At the DFT-HSE06 level, the As_Ga defect near the Al$_2$O$_3$/In$_{0.5}$Ga$_{0.5}$As(001) interface with cation termination (depth 3.1 Å into In$_{0.5}$Ga$_{0.5}$As from interface 1 (top cation-terminated In$_{0.5}$Ga$_{0.5}$As(001)/Al$_2$O$_3$ interface), bonded to 4 As) (remark: one site in one model; the defect moves or rebonds away from this site; this method missed its lab check) shows a transition level above valence band of In0.5Ga0.5As (+1/0) of 0.43 eV, a transition level below conduction band of In0.5Ga0.5As (+1/0) of 0.09 eV, a transition level above valence band of amorphous Al2O3 (+1/0) of 2.81 eV and a transition level below conduction band of amorphous Al2O3 (+1/0) of 2.62 eV.